Q: What does r²SCAN give for a Cu/BAs(110) Schottky junction?
A: The interfacial energy is 1.46 J m⁻².

Q: What does r²SCAN give for a NiSi$_2$/Si(110) Schottky junction, with segregated La?
A: The interfacial energy is 0.49 J m⁻².

Task: estimate the r²SCAN result for a PdCu/c-BN(001) Schottky junction.
Answer: interfacial energy 4.60 J m⁻²

Task: estimate the r²SCAN result for a TiSi$_2$/Si(001) Schottky junction, with segregated La.
Answer: interfacial energy 1.23 J m⁻²

Task: estimate the r²SCAN result for a Sc$_5$Si$_3$/Si(001) Schottky junction, with segregated P.
Answer: interfacial energy 0.57 J m⁻²

Q: What does r²SCAN give for a RhSn$_2$/ZnO(0001) Schottky junction?
A: The interfacial energy is 1.06 J m⁻².

Q: What does r²SCAN give for an YZn$_3$/Si(110) Schottky junction?
A: The interfacial energy is 0.68 J m⁻².

Task: estimate the r²SCAN result for a TiIr/6H-SiC(000-1) Schottky junction.
Answer: interfacial energy 1.41 J m⁻²

Task: estimate the r²SCAN result for a Sm/4H-SiC(000-1) Schottky junction.
Answer: interfacial energy 0.97 J m⁻²

Task: estimate the r²SCAN result for a Lu$_3$Si$_5$/Si(111) Schottky junction, with segregated Ge.
Answer: interfacial energy 0.26 J m⁻²

Task: estimate the r²SCAN result for IrSn on InGaP2(110).
Answer: interfacial energy 0.47 J m⁻²

Q: What does r²SCAN give for HfMo2 on ZnTe(110)?
A: The interfacial energy is 0.81 J m⁻².

Q: What does r²SCAN give for Nb3Au on Ge(110)?
A: The interfacial energy is 0.46 J m⁻².

Q: What does r²SCAN give for a TiB$_2$/AlGaN$_2$(000-1) Schottky junction?
A: The interfacial energy is 0.80 J m⁻².

Q: What does r²SCAN give for TaGe2 on Si(110)?
A: The interfacial energy is 0.91 J m⁻².

Task: estimate the r²SCAN result for CaSi2 on Ge(110).
Answer: interfacial energy 0.09 J m⁻²

Task: estimate the r²SCAN result for WIr3 on Si(110).
Answer: interfacial energy 0.68 J m⁻²

Q: What does r²SCAN give for a TiH$_2$/c-BN(001) Schottky junction?
A: The interfacial energy is 2.72 J m⁻².

Q: What does r²SCAN give for a Mo$_2$C/InAlAs$_2$(001) Schottky junction?
A: The interfacial energy is 1.60 J m⁻².

Task: estimate the r²SCAN result for a PtTe/4H-SiC(0001) Schottky junction.
Answer: interfacial energy 0.70 J m⁻²

Q: What does r²SCAN give for a NbB$_2$/AlGaN$_2$(0001) Schottky junction?
A: The interfacial energy is 0.33 J m⁻².

Task: estimate the r²SCAN result for a La$_3$Sn$_7$/InAlAs$_2$(001) Schottky junction.
Answer: interfacial energy 0.24 J m⁻²

Q: What does r²SCAN give for a Ti$_5$Si$_3$/CdZnTe$_2$(110) Schottky junction?
A: The interfacial energy is 1.01 J m⁻².

Task: estimate the r²SCAN result for a La$_2$Sb/AlGaN$_2$(10-10) Schottky junction.
Answer: interfacial energy 0.24 J m⁻²